elementary step CCHCHCHCHC* → CCHCHCCHC* + H* at the Al/Ru-terminated (110) surface of RuAl | rev-vdW-DF2 (remark: not checked against measurements) | reaction energy at infinite separation of the adsorbed species: 0.08 eV
BCl3 on bare germanium(111), (2×2) with adatoms and rest atoms, coverage 0.60 per nm², reacted: split into BCl2 (on Ge) and Cl (on Ge), 1 B-Cl bond opened | rev-vdW-DF2//r2SCAN+rVV10 (remark: the same calculation in r2SCAN+rVV10 missed its lab check; other products may be lower) | reactive adsorption energy from the gas (negative if exothermic): -0.89 eV
GaAl3P4 in P-43m, cubic, Ni-for-Ga substitution (Ni_Ga), ordered alloy | r2SCAN with HSE06 band edges (remark: this method missed its lab check on levels) | zero-phonon line (ZPL) for electron capture at q = 0: 1.24 eV | dFC (electron capture, initial charge state 0): 0.20 eV | mean energy of the phonons coupled to electron capture by a center of charge 0: 40 meV | lower bound on the Huang–Rhys factor S for electron capture in charge state 0: 5.0 | classical electron capture barrier for charge state 0: 1.36 eV | luminescence band width at 300 K for capture of an electron by the defect with charge 0: 0.26 eV
hydroxylated monoclinic-phase ZrO2(-111) slab with 2.3 on-top OH, 2.3 bridging OH and 2.3 H2O per nm², reaction O-H* + Sn(NMe2)4 → O-Sn(NMe2)3* + HNMe2 (first ligand exchange), cell cross-section 1.33 nm² parallel to the surface | RPBE//r2SCAN+rVV10 (remark: r2SCAN+rVV10 missed its lab check on barriers; a barrierless path may exist; a lower path may exist; the path ends above the lowest product, and the step's own rise may be far lower) | overall reaction barrier, maximum energy rise from any state to a subsequent state, including product desorption: 0.98 eV
the reaction HCO* → CH* + O* on Hf/N-terminated HfN(100) | rev-vdW-DF2 (remark: this method missed its lab check) | forward activation barrier from the adsorbed reactant: 1.30 eV
zircon-type ZrSiO4, Zr vacancy (V_Zr), total magnetization (μB): 2 for q = +2, 1 for q = +1 | HISS (remark: this method missed its lab check) | (2+/+) double donor level above the valence band: 1.39 eV | (2+/+) double donor level below the conduction band: 6.02 eV
TiSi2 in Fddd, Sc on Si's site | RPBE on r2SCAN geometries (remark: not checked against measurements) | dissolution energy of Sc with elemental bulk Sc and Si as reference states: 1.14 eV
tetragonal SrTiO3 in I4/mcm, tetragonal, Hg-for-Ti substitution (Hg_Ti), spin-polarized, total moment 0 μB at charge state 0 and 1 μB at charge state -1, not the lowest-energy structure but a metastable one at charge state 0 | HISS (remark: one charge is never the lowest (negative U); depends on the cell's size; may include a distortion of the host itself; this method missed its lab check) | (0/-) acceptor level above the valence band: 1.40 eV | (0/-) acceptor level below the conduction band: 2.66 eV
GaN, O-Mn pair (O_N–Mn_Ga), charge 0, spin 5/2, about Cs symmetry, nucleus: Ga with 4 N at 1.92 to 1.96 Å, 3.17 Å from the atom with the most spin, mean of 2 alike | hybrid DFT (HSE06) (remark: the isotropic part lacks core polarization) | Fermi contact term for ⁶⁹Ga: 7.53 MHz | Ga-69 dipolar hyperfine constant A_dip (A∥ = A_iso + 2A_dip): 0.64 MHz
amorphous phase of In-Ga-Zn-O with 1:3:6 cation stoichiometry, O atom (bonded to 1 Ga and 2 Zn; to 1 Ga and 3 Zn without the defect; 1.76 Å from the defect) at interstitial H (charge +1; as a hydroxyl; nearest metals Zn at 2.2 Å, Zn at 2.4 Å, Ga at 2.4 Å, In at 2.7 Å and Zn at 2.8 Å) | DFT (r2SCAN) (remark: such values missed their lab check; a learned potential made the glass) | ¹⁷O quadrupolar coupling constant C_Q: 3.22 MHz | EFG tensor asymmetry: 0.63
β-Si3N4 in P63/m, Ge on Si's site next to P on Si's site, net spin 0 μB at charge +1 and 1 μB at charge 0 | hybrid DFT (HSE06) (remark: one charge is never the lowest (negative U); such values missed their lab check) | free-to-bound emission linewidth at 0 K (hole capture in charge state 0): 0.68 eV
Al vacancy near the interface of Si3N4 on the polar faces of Al0.25Ga0.75N, 3.9 Å into Al0.25Ga0.75N from interface 2, N-polarity (000-1) face of Al0.25Ga0.75N touching Si3N4, 4 bonds to N | TASK (remark: one site in one model; a nearby site is lower; a lower state of another sort isn't counted; the defect moves or rebonds away from this site; not converged with the cell's size; the same calculation in HSE06 missed its lab check) | spacing of the (q/q−1) and (q+1/q) charge transition levels, U_eff = ε(q/q−1) − ε(q+1/q), at q = -2: 0.32 eV
Ir(111)/w-Al0.67Sc0.33N(0001)/Ir(111) capacitor in short circuit, 8 cation planes thick, ordered alloy with zigzag chains of the rarer cation, fcc Ir strained to fit the film, abrupt single-domain model, polarized from bottom to top, with one N vacancy in the outermost layer at the top interface, one per 55 Å², neutral cell, planes counted from the interface that the polarization points away from | r2SCAN+rVV10 (remark: not checked against measurements) | defect-induced band shift in cation layer 1 with respect to the Fermi level: -0.06 eV | defect-induced band shift in cation layer 2 with respect to the Fermi level: -0.17 eV | defect-induced band shift in cation layer 3 with respect to the Fermi level: -0.29 eV | defect-induced band shift in cation layer 4 with respect to the Fermi level: -0.42 eV | defect-induced band shift in cation layer 5 with respect to the Fermi level: -0.51 eV | defect-induced band shift in cation layer 6 with respect to the Fermi level: -0.55 eV
Ta(110) (clean surface), ordered monolayer of the phosphonic acid C6H2F5O3P (R-PO(OH)2 → RPO3H* + ½ H2, R = pentafluorophenyl) | BEEF-vdW on rev-vdW-DF2 geometries (remark: this kind of calculation missed its lab check) | coverage Γ of lowest E per molecule (tested at 3.26, 3.72 and 4.35): 3.26 molecules/nm²
As vacancy plus H close to the interface between Al2O3 and the cation-terminated (001) face of In0.5Ga0.5As, 7.9 Å inside In0.5Ga0.5As from interface 1, the cation-terminated top In0.5Ga0.5As (001) surface capped by Al2O3 | DFT (r2SCAN) (remark: one site in one model; not checked against measurements) | ΔE_rxn for passivation at EF = (EC + EV)/2 of In0.5Ga0.5As (molecular H2 reservoir, negative = exothermic): -0.15 eV
ZnO, Sn-Cu pair (Sn_Zn–Cu_Zn), charge +2, spin 1/2, about C1 symmetry, nucleus: Zn with 4 O at 1.93 to 2.06 Å, 3.32 Å from the atom with the most spin | r2SCAN on HSE06 geometries (remark: the isotropic part lacks core polarization) | a_iso(⁶⁷Zn): -3.56 MHz | axial component (A∥ − A_iso)/2 of the ⁶⁷Zn hyperfine tensor: 0.55 MHz
bare β-Ga2O3(010), Ta atom (in Cl4Ta; bonded to 4 Cl, and to 2 O of the surface) of reacted TaCl5 (split into Cl4Ta (on Ga and O) and Cl (on Ga)), coverage 0.73 per nm² | r2SCAN ΔSCF on r2SCAN+rVV10 geometries (remark: its lab check passed, but had no case like this; the surface is metastable, as it has a lower form; its calibration, in a metal, may not carry over; other products may be lower; less sure, as electrons probably drifted into a level that the hole pulls down; less sure for a transition metal in a compound) | EB(Ta 4f7/2) (adsorbate-free surface E_vac = 0, calibrated to one experimental line): 32.47 eV
hydroxylated α-Al2O3(0001), with 15.3 bridging OH per nm², reaction O-AlMe(OiPr)* + O3 → O-AlMe(OCMe2-OOOH)* (oxidant's insertion; following O-H* + AlMe2(OiPr) → O-AlMe(OiPr)* + CH4; the grafted Al is bonded to one O and one OH of the surface), 1.37 nm² cell | r2SCAN+rVV10 (remark: not checked against measurements) | energy change on going from the separated reactants to the product: -2.60 eV | E_rxn at the most stable site found (product vs. separated reactants): -2.74 eV
YF3(010), top Y atom (originally bonded to 8 F) carrying 3 HCOO (the surface has 3 F fewer), simulation cell with a 1.66 nm² cross-section parallel to the surface | r2SCAN+rVV10 (remark: a state may be metastable) | Bader charge of the Y atom: 2.41 e | sum of the Bader charges of the ligands: -2.33 e | displacement of the Y atom toward the vacuum: 0.04 Å | shortest bond length between the Y atom and the surface: 2.27 Å | no. of Y-surface bonds left: 6
an N dangling bond (backed by three Ga) with added F near the interface of Si3N4 on the polar faces of GaN, 1.1 Å into the GaN from interface 2, the N face, (000-1), of GaN against Si3N4 | HISS (remark: one site in one model; the site was built around H, so may be tight; a lower structure may be missing; the passivant doesn't stay bonded at the defect; the defect moves or rebonds away from this site; not checked against measurements) | energy gain on capture of a free F atom (positive if bound) without change of the charge state -1: 2.35 eV | Eb vs. free F atom (EF = Ev + Eg/2 in GaN, > 0 if bound): 2.35 eV | F removal energy referenced to the free atom at EF = Ev + Eg of GaN (positive if bound): 4.04 eV
monoclinic HfO2, Al-Al pair (Al_Hf–Al_Hf), spin-polarized, total moment 0 μB at charge state 0 and 1 μB at charge state -1, not the lowest-energy structure but a metastable one at charge state -1 | DFT (r2SCAN) (remark: one charge is never the lowest (negative U); the host also self-traps holes; such barriers missed their lab check, and real ones can be far lower) | ΔEb for hole capture, q = -1 (classical, from potential energy curves along the configuration coordinate): 0.24 eV
second saddle point for aqueous scission of the Si-N bond in Si(NH2)(OH)2-N(SiH3)2 by HF in the presence of H3PO4 (silicon nitride cluster model), 3 further explicit waters, etchant at 1 mol/L, its parts already together, associative path; at this point: H transfer | ωB97M-V/SMD//B3LYP-D4 | WBI(Si–N_leaving): 0.56 | IAO-derived charge of the silicon center: 1.86 e | intrinsic atomic orbital (IAO) charge of the departing nitrogen: -1.24 e
amorphous phase of In-Ga-Zn-O with 10:1:1 cation stoichiometry, O atom (bonded to 2 In and 1 Ga; 2.98 Å from the defect) at an O vacancy (charge 0; the missing O was bonded to 3 In and 1 Ga; nearest metals Ga at 1.7 Å, In at 1.9 Å, In at 2.4 Å, In at 2.9 Å and In at 3.5 Å) | DFT (r2SCAN) (remark: not checked against measurements; a learned potential made the glass; with the core hole its sign may differ) | initial-state chemical shift of the O 1s binding energy from its mean in the defect-free film: 0.01 eV | initial-state ΔBE(O 1s) vs. the same atom without the defect: -0.02 eV
the reaction SiH3CH3* → CH3* + SiH3* on Si-terminated NiSi2(111) precovered with 5.2 CH2CHCH2 per nm², 1.15 nm² cell | harmonic transition-state theory on r2SCAN+rVV10//rev-vdW-DF2 (remark: the same calculation in rev-vdW-DF2 missed its lab check on clean surfaces' barriers; the layer has a lower arrangement that the search missed; the barrier may be too high, as the path starts above the reactants' lowest state; the layer rearranges into a higher form than its reference, and a lower one may exist; the search may have missed a lower arrangement of the layer) | decadic logarithm of the reactive sticking coefficient at 300 °C in the absence of blocking by the layer: -30.1
amorphous In-Ga-Zn oxide (In:Ga:Zn = 5:1:3), Ga atom (bonded to 4 O; to 5 O without the defect; 3.37 Å from the defect) at interstitial H (charge -1; as a hydroxyl; nearest metals Zn at 2.3 Å, In at 2.6 Å, Ga at 2.8 Å, In at 2.9 Å and Zn at 3.0 Å) | HSE06 on r2SCAN geometries (remark: such values missed their lab check; a learned potential made the glass; it may ionize in a larger cell; metals trap two of the electrons, and in HSE06 such forms are almost never as stable as charge +1) | nuclear quadrupole coupling constant C_Q of ⁷¹Ga: 15.4 MHz
Si-O bond breaking by OH⁻(aq) in SiO2 modeled as a Si(OSiH3)F2-OSiH3 cluster, explicit solvation by 6 further H2O, 1 mol dm⁻³ etchant, by an associative mechanism | ωB97M-V/SMD//B3LYP-D4 (remark: this method missed its lab check) | Δ‡G at 25 °C (greatest increase from the reactants or any preceding local minimum): 68.2 kJ mol⁻¹ | log10 k (Eyring, per bond, k in s⁻¹, 25 °C, 1 M etchant): 0.8
4H-SiC in P63mc, Cl on C's site next to vanadium (V, which isn't a vacancy) on Si's site, 4H polytype, charge +2, spin 1, on the quasi-cubic site of C and the quasi-cubic site of Si, about C3v symmetry, nucleus: Si with 4 C at 1.84 to 1.91 Å, 3.17 Å from the atom with the most spin, mean of 6 alike | DD-PBE0 on HSE06 geometries | site spin magnetisation (Voronoi-cell integration): 0.006 electrons
interstitial O atom in the vicinity of the a-HfO2/a-In3GaZn2O8 interface, 1.4 Å from interface 2 inside amorphous HfO2, coordinated by 2 Hf + 1 O in the 0 charge state and by 2 Hf + 1 Zn in the -2 state | hybrid DFT (HSE06) (remark: one site in one model; the defect moves or rebonds away from this site) | net spin polarization N↑ − N↓ in charge state -1: 1 μ_B | minimum bond length at the O atom (O–Zn bond), charge state -1: 2.116 Å | net atomic charge on the O atom from IAO population analysis, charge state -1: -0.67 e | maximum on-site spin moment from Hirshfeld partitioning, on O, charge state -1: 0.56 μ_B
tetragonal PbTiO3 in P4mm, tetragonal, Sc-for-Pb substitution (Sc_Pb) | DFT (r2SCAN) | nearest-neighbor Sc-O distance (charge state +1): 2.10 Å | magnitude of the Sc displacement from its lattice site for defect charge +1: 0.50 Å | nearest-neighbor Sc-O distance (charge state 0): 2.10 Å | magnitude of the Sc displacement from its lattice site for defect charge 0: 0.50 Å
decomposition of surface-bound MoF5 to surface-bound MoF4 and F on Mo(110) with 10.7 coadsorbed Si atoms per nm², 1.12 nm² of surface per periodic cell | harmonic transition-state theory on optB88-vdW//rev-vdW-DF2 (remark: the same calculation in rev-vdW-DF2 missed its lab check on clean surfaces' barriers; a ligand has nearly left the adsorbed molecule; may be too fast, as any rise to the separated fragments isn't counted) | log10 of the forward rate constant in s⁻¹ at 200 °C: 11.9 | log10 of the forward rate constant in s⁻¹ at 300 °C: 12.0 | log10 of the forward rate constant in s⁻¹ at 400 °C: 12.0
tetragonal GeO2, N-for-O substitution (N_O), spin-polarized, total moment 0 μB at charge state +5 and 1 μB at charge state +4, not the lowest-energy structure but a metastable one at charge state +5 | DFT (r2SCAN) (remark: it has rearranged away from the named sites; the same atoms are lower as another defect; an unsure charge correction; one charge would lose its carrier to a band; from an extrapolated curve; such barriers missed their lab check, and real ones can be far lower) | classical activation energy for electron capture at charge +5, from the CC diagram: 0.56 eV | electron capture barrier from Marcus theory (initial charge state +5): 0.77 eV | nonradiative hole capture barrier in the Marcus approximation, charge state +4 before capture: 0.94 eV
gas-phase dissociation SiF3(hmds) → SiF2(hmds) + F, hmds: bis(trimethylsilyl)amido | ωB97M-V//ωB97X-D3(BJ) (remark: not checked against measurements) | bond dissociation energy (BDE) at 0 K: 7.09 eV